Computed values

Calculations on the In-Bi compound InBi (space group No. 129) (r2SCAN lattice parameters and atomic positions) with r2SCAN+SOC (remark: without dispersion, so weakly bound layers or chains may lie too far apart) yield an average Fermi velocity of 5.73 ×10⁵ m/s.
Calculations on the Ca-Ag compound CaAg (space group No. 63) (relaxed using the r2SCAN functional, a the shortest axis and b the longest) with LAK yield an average Fermi velocity of 7.23 ×10⁵ m/s.